Calculated properties

Calculations on a recoiling N atom in AlN (P6_3mc, no. 186) (wurtzite structure, bonded to 4 Al, 192-atom cell at 0 K, kicked about 3° off [11-20], 38° from pointing at a bonded neighbour, on a line that passes 0.2 Å from the N atom 3.1 Å ahead, one trajectory after a recoil of 20.6 eV) with r2SCAN molecular dynamics yield a distance between the recoiling atom and its original site 26.7 fs into the recoil of 2.75 Å, a distance between the recoiling atom and its original site 40.75 fs into the recoil of 3.32 Å, a distance between the recoiling atom and its original site 58.26 fs into the recoil of 3.65 Å, a distance between the recoiling atom and its original site 88.86 fs into the recoil of 3.50 Å, a distance between the recoiling atom and its original site 129.65 fs into the recoil of 3.23 Å and a distance between the recoiling atom and its original site 194.29 fs into the recoil of 3.50 Å.

Calculations on an N atom (bonded to 2 C and Si; one of 3 alike) of intact adsorbed SiH(NMe2)3 on bare Cu(111) (coverage 1.14 per nm²) with r2SCAN ΔSCF on r2SCAN+rVV10 geometries (remark: not checked against measurements; the hole is probably overscreened in this small cell) yield a N 1s CLS (ref.: N bonded to 2 C and Si in SiH(NMe2)3 gas, WF of adsorbate-free surface added) of 0.01 eV and a final-state (screening) part of the N 1s shift (relative to N bonded to 2 C and Si in gaseous SiH(NMe2)3, after adding the adsorbate-free surface's work function) of -1.71 eV.

With RPBE//rev-vdW-DF2, we obtain for I loss from cyclic C(CH2CH3)(SiI2)CHCHCHCH* to cyclic C(CH2CH3)(SiI)CHCHCHCH* and adsorbed I on Si-terminated NiSi2(111) an activation energy (E_a) relative to the adsorbed reactant state of 0.48 eV.

With DD-PBE0 on r2SCAN+rVV10 geometries, we obtain for a rutile TiO2 supercell (8 formula units) containing 1 oxygen vacancy and 1 Ca substituting for Ti (lowest arrangement found, stress-free, space group Cm) (remark: not checked against measurements) a computed E_g of 4.0 eV.